formula, space group, theory, E_surf [J m-2]
(010) Hf14ZrTaO32 surface, P1, DFT-r2SCAN, 1.59